1. 4H-SiC (space group P63mc), Ti–C defect pair (Ti_Si–C_i), 4H, q = +2, Cs symmetry: RPBE at r²SCAN's lattice bond length r(C–C) in the defect center 1.288 Å